Computed values

When O₇RuY₂ (Pmc2₁, orthorhombic) is calculated with r2SCAN+rVV10, the largest atomic magnetic moment is 1.18 Bohr magnetons, the magnetisation μ0M is 0.17 T, the abs(P(EF)) is 100 % and the energy advantage of parallel spin alignment over the best alternative arrangement is 10 meV per magnetic atom. We ran r2SCAN+rVV10 on Al₄BiSc (I4/mmm, tetragonal) and found that its volumetric mass density is 4.83 g/cm^3, its atomisation energy per atom is 3.91 eV/atom and its density of states at the Fermi energy is 0.292 per eV per atom. When CoIr₂₄Mn₃ (R-3m, rhombohedral) is calculated with DFT-r2SCAN, the E_form is -0.07 eV/atom. When Mn₁₁Nb₄V₃ (P-3m1, trigonal) is calculated with DFT-r2SCAN, the V/N is 13.9 Å³ per atom.